{"compound": "orthorhombic dimolybdenum carbide", "space_group": "Pnnm", "system": "neutral O interstitial (Oᵢ), 24-atom simulation cell", "method": "r2SCAN", "largest shift of a host atom [Å]": 0.155}
{"compound": "tetragonal VAu", "space_group": "P4/nmm", "system": "neutral O interstitial (Oᵢ), 32-atom simulation cell", "method": "r2SCAN", "largest shift of a host atom [Å]": 0.348}
{"compound": "rhombohedral MoCo₃Si₄", "space_group": "R3", "system": "neutral N interstitial (Nᵢ), 32-atom simulation cell", "method": "r2SCAN", "largest shift of a host atom [Å]": 0.434}
{"compound": "EuMn2As2", "space_group": "P-3m1", "system": "neutral B interstitial, 30-atom cell", "method": "PBEsol", "largest shift of a host atom [Å]": 0.267}
{"compound": "NiAl2O4", "space_group": "Imma", "system": "neutral Li interstitial, 28-atom cell", "method": "r2SCAN", "largest shift of a host atom [Å]": 1.252}
{"compound": "tetragonal GaAl₆As₇", "space_group": "I4̄m2", "system": "neutral Li interstitial (Liᵢ), 28-atom simulation cell", "method": "r2SCAN", "largest shift of a host atom [Å]": 0.090}
{"compound": "V5P3", "space_group": "P63/mcm", "system": "neutral V interstitial, 32-atom cell", "method": "r2SCAN", "remark": "doubtful: the result may have an error that comes from the set-up or the analysis", "largest shift of a host atom [Å]": 1.694}
{"compound": "NaBiHf2O6", "space_group": "C2/m", "system": "neutral O vacancy (2-fold site), 30-atom cell", "method": "r2SCAN", "largest shift of a host atom [Å]": 1.799}
{"compound": "trigonal Cd₄Hg₂S₅Se", "space_group": "P3m1", "system": "neutral H interstitial (Hᵢ), 36-atom simulation cell", "method": "r2SCAN", "largest shift of a host atom [Å]": 0.812}
{"compound": "monoclinic FeSeO₃F", "space_group": "P2₁/c", "system": "neutral Se vacancy (VSe), 48-atom simulation cell", "method": "r2SCAN", "remark": "not the ground state", "largest shift of a host atom [Å]": 1.817}
{"compound": "monoclinic La₄SbP₂Se", "space_group": "P2/m", "system": "neutral O interstitial (Oᵢ), 32-atom simulation cell", "method": "r2SCAN", "largest shift of a host atom [Å]": 0.319}
{"compound": "trigonal In₂Al₄N₅As", "space_group": "P3m1", "system": "neutral Al self-interstitial (Alᵢ), 48-atom simulation cell", "method": "r2SCAN", "largest shift of a host atom [Å]": 1.238}
{"compound": "orthorhombic Zr₅Ge₂Sb", "space_group": "Fmmm", "system": "neutral Zr self-interstitial (Zrᵢ), 32-atom simulation cell", "method": "r2SCAN", "largest shift of a host atom [Å]": 0.487}
{"compound": "monoclinic Mn₂SnS₆", "space_group": "C2/m", "system": "neutral Mn self-interstitial (Mnᵢ), 27-atom simulation cell", "method": "r²SCAN+rVV10", "largest shift of a host atom [Å]": 0.340}
{"compound": "tetragonal TiV₂MoO₁₀", "space_group": "P4", "system": "neutral F interstitial (Fᵢ), 28-atom simulation cell", "method": "r2SCAN", "largest shift of a host atom [Å]": 2.690}
{"compound": "trigonal KRuTeO₆", "space_group": "P312", "system": "neutral K self-interstitial (Kᵢ), 27-atom simulation cell", "method": "r2SCAN", "remark": "not the ground state", "largest shift of a host atom [Å]": 0.303}